- C2 adsorbed on Al-terminated Al3Ti(110): rev-vdW-DF2 minimum bond length from adsorbed-species carbon to surface aluminum 2.04 Å, minimum bond length from adsorbed-species carbon to surface titanium 2.15 Å, intra-adsorbate C–C bond length 1.40 Å
- CH$_3$ on Al-terminated Al$_3$Ta(110): rev-vdW-DF2 minimum bond length from adsorbed-species carbon to surface aluminum 2.00 Å, r(C–H) within the adsorbate 1.10 Å
- pyrrole adsorbed on bare α-Al2O3(0001), non-dissociative adsorption, θ = 0.73 nm⁻²: r2SCAN+rVV10 min. d(C–Al), adsorbate C to surface Al 2.23 Å, largest Δr(C–C) upon adsorption 0.024 Å, largest change in C-N bond length on adsorption -0.019 Å, largest change in N-H bond length on adsorption 0.011 Å
- cyclic surface species [CCCHCHCHCH] on the Al termination of RuAl(100): rev-vdW-DF2 minimum bond length from adsorbed-species carbon to surface aluminum 2.00 Å, maximum C-C bond length within the adsorbate 1.43 Å
- CH2 adsorbed on Al/Ni-terminated NiAl(110) precovered with 5.3 CH3 per nm², 0.94 nm² cell: rev-vdW-DF2 minimum bond length from adsorbed-species carbon to surface aluminum 2.00 Å, minimum bond length from adsorbed-species carbon to surface nickel 2.06 Å, longest carbon-hydrogen bond length in the adsorbate 1.11 Å
- CHNCH/CoAl(110) with mixed Al/Co termination: rev-vdW-DF2 minimum bond length from adsorbed-species carbon to surface aluminum 2.01 Å, minimum bond length from adsorbed-species carbon to surface cobalt 1.90 Å, minimum bond length from adsorbed-species nitrogen to surface aluminum 1.92 Å, minimum bond length from adsorbed-species nitrogen to surface cobalt 1.92 Å, longest carbon-hydrogen bond length in the adsorbate 1.11 Å, longest carbon-nitrogen bond length in the adsorbate 1.42 Å
- CH3CHCH2N(CH3)CH3 adsorbed on Al-terminated θ-CuAl2(001): rev-vdW-DF2 minimum bond length from adsorbed-species carbon to surface aluminum 2.05 Å, minimum bond length from adsorbed-species nitrogen to surface aluminum 2.15 Å, maximum C-C bond length within the adsorbate 1.53 Å, longest carbon-nitrogen bond length in the adsorbate 1.50 Å
- CH$_3$CH(C)CH$_3$/γ-TiAl(110) (Al-terminated): rev-vdW-DF2 minimum bond length from adsorbed-species carbon to surface aluminum 2.10 Å, minimum bond length from adsorbed-species carbon to surface titanium 2.16 Å, maximum C-C bond length within the adsorbate 1.56 Å